formula  space group  system  functional  remark  result
CrNi8Re  P4/m  -  PBEsol+DMFT  -  largest lasting moment of a d shell in the paramagnet 0.851 μB; largest instantaneous moment of a d shell 2.304 μB; mass enhancement of the quasiparticles 1.587
GaInSTe2  Cc  -  r2SCAN+D4  doubtful: it includes the strain energy of another functional's geometry  energy of mixing from Ga2STe2 and In2STe2 in the Cc structure 2.224 meV/atom
HgSnSr  P63mc  +1% uniaxial strain along [0001]  hybrid DFT (HSE06)  without LO-TO splitting  top optical phonon 137 cm⁻¹
AlCoMnPt  F-43m  -  WC  -  calculated band gap 0.00 eV
SnGe2S5Te  P1  -  rVV10  -  shear modulus (Hill average) 15.61 GPa; Young's modulus (Hill average) 41.05 GPa; Poisson's ratio (Hill average) 0.315
RbKCsTiOF5  Imm2  -  optB86b-vdW  -  calculated smallest direct gap 4.235 eV
ZnGePAs  R3m  -  PET-OMat-S (machine-learned potential)  -  shear modulus (Hill average) 34.11 GPa; Young's modulus (Hill average) 85.90 GPa; elastic constant C11 121.3 GPa; elastic constant C12 46.00 GPa; elastic constant C13 23.34 GPa; elastic constant C33 111.0 GPa
AsGa2Mg4N8P  Pm  -  DFT (r2SCAN)  -  energy of formation -0.80 eV per atom